Computed values

Within r²SCAN+D3(BJ), the (001) surface of B1 sodium hydride (9.6 Å slab) is found to have an electron affinity of 0.65 eV.
The (010) surface of HgZn2O3 (Fdd2) (5.1 Å slab) was studied in r2SCAN, where its electron affinity equals 3.87 eV.
Within HSEsol, the (100) surface of americium(III) oxychloride (P4/nmm) (3.9 Å slab) (remark: doubtful) is found to have an electron affinity of 3.73 eV.
The (110) surface of SrScCuSeTe2 (Cmcm) (4.0 Å slab) was studied in PBEsol, where its electron affinity equals 3.92 eV.
The (010) surface of BeHg4Te5 (Cm) (4.5 Å slab) was studied in r²SCAN+D4, where its electron affinity equals 3.55 eV.
Within PBEsol, the (11-20) surface of NaLi2LaP2 (P-3m1) (4.3 Å film) is found to have an electron affinity of 2.42 eV.
Within r2SCAN, a two-dimensional structure of ordered Hf0.75Ti0.25S0.75Se1.25 is found to have an electron affinity of 5.42 eV.
The (010) surface of tribarium tungstate (C2/m) (6.1 Å slab) was studied in HSE06, where its electron affinity equals 1.54 eV.